compound  space group  theory  result
C17H13NOS2  P-1  r²SCAN+rVV10  principal EFG component Vzz at the O site -14.5 ×10²¹ V/m²; (Vxx − Vyy)/Vzz at the O site 0.12; absolute value of eQV_zz/h at the oxygen nucleus 8.95 MHz; highest ν_NQR(O) 2.68 MHz; principal EFG component Vzz at the N site -6.14 ×10²¹ V/m²; (Vxx − Vyy)/Vzz at the N site 0.16
Y8NSe3S3  R-3m  DFT-r2SCAN  principal EFG component Vzz at the S site 0.97 ×10²¹ V/m²; (Vxx − Vyy)/Vzz at the S site 0.41; absolute value of eQV_zz/h at the sulfur nucleus 1.63 MHz; highest ν_NQR(S) 0.838 MHz
Ag2Zn4Al3  C2/m  DFT-r2SCAN  principal EFG component Vzz at the Ag site 1.24 ×10²¹ V/m²; (Vxx − Vyy)/Vzz at the Ag site 0.10
Pd2Cu3Zn  C2/m  DFT-r2SCAN  principal EFG component Vzz at the Zn site 3.25 ×10²¹ V/m²; (Vxx − Vyy)/Vzz at the Zn site 0.52; absolute value of eQV_zz/h at the zinc nucleus 9.57 MHz; highest ν_NQR(Zn) 2.74 MHz
Tl2IBr  P4/mmm  r²SCAN+rVV10  principal EFG component Vzz at the I site -0.178 ×10²¹ V/m²; (Vxx − Vyy)/Vzz at the I site 0.00; absolute value of eQV_zz/h at the iodine nucleus 2.97 MHz; highest ν_NQR(I) 0.890 MHz; principal EFG component Vzz at the Br site 0.083 ×10²¹ V/m²; (Vxx − Vyy)/Vzz at the Br site 0.00
LaBN2  R-3c  DFT-r2SCAN  principal EFG component Vzz at the La site 21.7 ×10²¹ V/m²; (Vxx − Vyy)/Vzz at the La site 0.29; absolute value of eQV_zz/h at the lanthanum nucleus 108 MHz; highest ν_NQR(La) 23.0 MHz; principal EFG component Vzz at the B site 2.69 ×10²¹ V/m²; (Vxx − Vyy)/Vzz at the B site 0.05
La8PtCu2  C2/m  DFT-r2SCAN  principal EFG component Vzz at the Cu site -2.70 ×10²¹ V/m²; (Vxx − Vyy)/Vzz at the Cu site 0.63; absolute value of eQV_zz/h at the copper nucleus 14.4 MHz; highest ν_NQR(Cu) 7.65 MHz
Ti2Mn2Fe2GeSi  P-4m2  DFT-r2SCAN  principal EFG component Vzz at the Mn site -0.70 ×10²¹ V/m²; (Vxx − Vyy)/Vzz at the Mn site 0.89; absolute value of eQV_zz/h at the manganese nucleus 5.59 MHz; highest ν_NQR(Mn) 1.51 MHz; principal EFG component Vzz at the Fe site -0.46 ×10²¹ V/m²; (Vxx − Vyy)/Vzz at the Fe site 0.55